First-principles data

When the first intermediate in the aqueous cleavage of the B-O bond of B(OH)2-OSi(OH)3 (a cluster model of borosilicate glass) by water (helped by H2PO4⁻) (3 further explicit waters, etchant at 1 mol/L, associative path; at this point: adduct) is calculated with B3LYP-D4/C-PCM, the internuclear distance of the scissile B–O bond to the leaving group is 1.447 Å. We ran ωB97X-D3(BJ) on gaseous B(OH)2⁺ (singlet, cation of: dihydroxoboron) and found that its boron–oxygen distance (centre to ligand) is 1.260 Å and its θ(O–B–O) is 173 degrees. We ran ωB97X-D3(BJ) on gaseous BO (name: boron monoxide) and found that its B–O distance is 1.203 Å. When an intermediate of the gas-phase ligand exchange Ir(acac)(cod) + BH3 → IrH(cod) + BH2OC(CH3)(CHC(CH3)(O)) (singlet, with both the old and the new bonds; acac: acetylacetonate, cod: 1,5-cyclooctadiene) is calculated with ωB97X-D3(BJ), the B–O separation for the bond created by the reaction is 1.48 Å and the Mayer bond index of the B-O bond that the reaction creates is 0.80. When the first transition state in the aqueous cleavage of the B-O bond of [BF(OH)2-OH]⁻ by HF (3 further explicit waters, etchant at 1 mol/L, dissociative path; at this point: B-O breaks) is calculated with B3LYP-D4/C-PCM, the internuclear distance of the scissile B–O bond to the leaving group is 1.964 Å and the magnitude of the unstable-mode frequency is 233 cm^-1. When an intermediate of the gas-phase ligand exchange Rh(acac)3 + BH3 → RhH(acac)2 + BH2OC(CH3)(CHC(CH3)(O)) (singlet, with both the old and the new bonds; acac: acetylacetonate) is calculated with ωB97X-D3(BJ), the B–O separation for the bond created by the reaction is 1.48 Å and the Mayer bond index of the B-O bond that the reaction creates is 0.87. When the first transition state in the aqueous cleavage of the B-O bond of [B(OH)F2-OSiH3]⁻ (a cluster model of borosilicate glass) by HF with H3O⁺ (3 further explicit waters, etchant at 1 mol/L, its parts already together, dissociative path; at this point: B-O breaks and 2 H transfers) is calculated with B3LYP-D4/C-PCM, the internuclear distance of the scissile B–O bond to the leaving group is 2.248 Å and the magnitude of the unstable-mode frequency is 83 cm^-1. When the second intermediate in the aqueous cleavage of the B-O bond of B(OH)F-OSi(OH)3 (a cluster model of borosilicate glass) by HF (3 further explicit waters, etchant at 1 mol/L, associative path; at this point: adduct) is calculated with B3LYP-D4/C-PCM, the internuclear distance of the scissile B–O bond to the leaving group is 1.562 Å. When aqueous-phase B(OH)2-OSi(OH)3 (before reaction begins at the bond denoted by the dash) is calculated with B3LYP-D4/C-PCM, the internuclear distance of the scissile B–O bond to the leaving group is 1.375 Å. We ran B3LYP-D4/C-PCM on the third transition state in the aqueous cleavage of the B-O bond of B(OH)2-OB(OH)2 (a cluster model of B2O3) by acid hydrolysis with H3O⁺ (3 further explicit waters, etchant at 1 mol/L, associative path; at this point: B-O breaks and H transfer) and found that its internuclear distance of the scissile B–O bond to the leaving group is 1.915 Å and its magnitude of the unstable-mode frequency is 188 cm^-1. We ran ωB97X-D3(BJ) on an intermediate of the gas-phase ligand exchange Nb(CH3O)5 + BH3 → NbH(CH3O)4 + BH2OCH3 (singlet, with both the old and the new bonds) and found that its B–O separation for the bond created by the reaction is 1.53 Å and its Mayer bond index of the B-O bond that the reaction creates is 0.68. We ran B3LYP-D4/C-PCM on the intermediate in the aqueous cleavage of the B-O bond of [B(OH)F2-OSiH3]⁻ (a cluster model of borosilicate glass) by H3PO4 (3 further explicit waters, etchant at 1 mol/L, dissociative path; at this point: with the bond broken and nothing in its place) and found that its internuclear distance of the scissile B–O bond to the leaving group is 2.557 Å. We ran B3LYP-D4/C-PCM on the second transition state in the aqueous cleavage of the B-O bond of B(OH)2-OSi(OH)3 (a cluster model of borosilicate glass) by two HF (3 further explicit waters, etchant at 1 mol/L, its parts already together, associative path; at this point: H transfer) and found that its internuclear distance of the scissile B–O bond to the leaving group is 1.496 Å and its magnitude of the unstable-mode frequency is 478 cm^-1. When an intermediate of the gas-phase ligand exchange Rh(acac)(cod) + BH3 → RhH(cod) + BH2OC(CH3)(CHC(CH3)(O)) (singlet, with both the old and the new bonds; acac: acetylacetonate, cod: 1,5-cyclooctadiene) is calculated with ωB97X-D3(BJ), the B–O separation for the bond created by the reaction is 1.49 Å and the Mayer bond index of the B-O bond that the reaction creates is 0.78. When the first transition state in the aqueous cleavage of the B-O bond of [B(OH)2F-OSiH3]⁻ (a cluster model of borosilicate glass) by H3PO4 (3 further explicit waters, etchant at 1 mol/L, dissociative path; at this point: B-O breaks and H transfer) is calculated with B3LYP-D4/C-PCM, the internuclear distance of the scissile B–O bond to the leaving group is 1.902 Å and the magnitude of the unstable-mode frequency is 229 cm^-1. We ran B3LYP-D4/C-PCM on the intermediate in the aqueous cleavage of the B-O bond of BF2-OSi(OH)3 (a cluster model of borosilicate glass) by HF2⁻ (3 further explicit waters, etchant at 1 mol/L, associative path; at this point: adduct) and found that its internuclear distance of the scissile B–O bond to the leaving group is 1.443 Å. We ran ωB97X-D3(BJ) on the gas-phase conversion of BCl3 to BCl2OOH via protonolysis by H2O2 with release of HCl and found that its length of the newly formed B–O bond in the first product is 1.36 Å, its MBO of the newly formed B–O bond in product 1 is 1.39, its Hirshfeld atomic charge of boron in product 1 is 0.20 e, its r_H–Cl (new bond in product 2) is 1.28 Å and its Mayer bond order (MBO) of the newly formed H–Cl bond in the second product is 0.99. We ran ωB97X-D3(BJ) on the transition state of the gas-phase ligand exchange Cu(dmap)2 + BH3 → CuH(dmap) + BH2OCH(CH2N(CH3)2)(CH3) (doublet path, step 2 of 2; dmap: 1-dimethylamino-2-propoxide) and found that its B–O separation for the bond created by the reaction is 1.46 Å and its Mayer bond index of the B-O bond that the reaction creates is 1.01. We ran ωB97X-D3(BJ) on gaseous B(O)H⁺ (doublet, cation of: hydridooxoboron) and found that its B–O distance is 1.304 Å, its B–H distance is 1.179 Å and its H–B–O interatomic angle is 180 degrees. We ran ωB97X-D3(BJ) on the transition state of the gas-phase ligand exchange Ni(acac)2 + BH3 → NiH(acac) + BH2OC(CH3)(CHC(CH3)(O)) (triplet path, step 2 of 2; acac: acetylacetonate) and found that its B–O separation for the bond created by the reaction is 1.46 Å and its Mayer bond index of the B-O bond that the reaction creates is 1.04. When the first intermediate in the aqueous cleavage of the B-O bond of BF2-OSi(OH)3 (a cluster model of borosilicate glass) by water (helped by H3PO4) (3 further explicit waters, etchant at 1 mol/L, associative path; at this point: adduct) is calculated with B3LYP-D4/C-PCM, the internuclear distance of the scissile B–O bond to the leaving group is 1.416 Å. We ran B3LYP-D4/C-PCM on the first intermediate in the aqueous cleavage of the B-O bond of B(OH)2-OH by H2O2 (keeping its O-O bond) (3 further explicit waters, etchant at 1 mol/L, associative path; at this point: adduct) and found that its internuclear distance of the scissile B–O bond to the leaving group is 1.489 Å. We ran B3LYP-D4/C-PCM on the second intermediate in the aqueous cleavage of the B-O bond of B(OH)2-OSi(OH)3 (a cluster model of borosilicate glass) by HF with H3PO4 (3 further explicit waters, etchant at 1 mol/L, its parts already together, associative path; at this point: adduct) and found that its internuclear distance of the scissile B–O bond to the leaving group is 1.590 Å, its new B–F bond length is 1.408 Å and its angle between the newly bound group and the leaving group at the reaction center is 104 degrees. When gaseous BOF2 (name: difluorooxoboron) is calculated with ωB97X-D3(BJ), the B–O distance is 1.366 Å, the boron–fluorine distance (centre to ligand) is 1.321 Å, the θ(F–B–F) is 121 degrees and the F–B–O interatomic angle is 119 degrees. We ran B3LYP-D4/C-PCM on the intermediate in the aqueous cleavage of the B-O bond of [B(OH)F2-OSiH3]⁻ (a cluster model of borosilicate glass) by F⁻ (3 further explicit waters, etchant at 1 mol/L, dissociative path; at this point: with the bond broken and nothing in its place) (remark: continuum solvation is poor at so high a charge) and found that its internuclear distance of the scissile B–O bond to the leaving group is 4.156 Å. We ran B3LYP-D4/C-PCM on the second intermediate in the aqueous cleavage of the B-O bond of B(OH)2-OSi(OH)3 (a cluster model of borosilicate glass) by water (helped by acetic acid) (3 further explicit waters, etchant at 1 mol/L, associative path; at this point: adduct) and found that its internuclear distance of the scissile B–O bond to the leaving group is 1.735 Å. We ran B3LYP-D4/C-PCM on the second intermediate in the aqueous cleavage of the B-O bond of B(OH)2-OSi(OH)3 (a cluster model of borosilicate glass) by water (helped by F⁻) (3 further explicit waters, etchant at 1 mol/L, associative path; at this point: adduct) and found that its internuclear distance of the scissile B–O bond to the leaving group is 1.456 Å. When the first transition state in the aqueous cleavage of the B-O bond of [B(OH)F2-OSiH3]⁻ (a cluster model of borosilicate glass) by water (helped by H3PO4) (3 further explicit waters, etchant at 1 mol/L, dissociative path; at this point: B-O breaks and H transfer) is calculated with B3LYP-D4/C-PCM, the internuclear distance of the scissile B–O bond to the leaving group is 2.063 Å and the magnitude of the unstable-mode frequency is 121 cm^-1. We ran B3LYP-D4/C-PCM on the third transition state in the aqueous cleavage of the B-O bond of B(OH)2-OPO(OH)2 (a cluster model of borophosphosilicate glass) by acid hydrolysis with H3O⁺ (3 further explicit waters, etchant at 1 mol/L, associative path; at this point: B-O breaks) and found that its internuclear distance of the scissile B–O bond to the leaving group is 1.877 Å and its magnitude of the unstable-mode frequency is 196 cm^-1. We ran ωB97X-D3(BJ) on the reactant complex of the gas-phase ligand exchange Rh(C2H4)2(acac) + BH3 → RhH(C2H4)2 + BH2OC(CH3)(CHC(CH3)(O)) (singlet; acac: acetylacetonate) and found that its B–O separation for the bond created by the reaction is 3.03 Å and its Mayer bond index of the B-O bond that the reaction creates is 0.00. When the second intermediate in the aqueous cleavage of the B-O bond of B(OH)2-OSi(OH)3 (a cluster model of borosilicate glass) by H3PO4 with H3O⁺ (3 further explicit waters, etchant at 1 mol/L, its parts already together, associative path; at this point: adduct) is calculated with B3LYP-D4/C-PCM, the internuclear distance of the scissile B–O bond to the leaving group is 1.624 Å. We ran B3LYP-D4/C-PCM on the first transition state in the aqueous cleavage of the B-O bond of B(OH)F-OSi(OH)3 (a cluster model of borosilicate glass) by water (helped by H3PO4) (3 further explicit waters, etchant at 1 mol/L, associative path; at this point: B-O forms) and found that its internuclear distance of the scissile B–O bond to the leaving group is 1.384 Å, its magnitude of the unstable-mode frequency is 240 cm^-1, its length of the forming B–O bond is 1.980 Å and its bond angle between the attacking and departing groups is 99 degrees.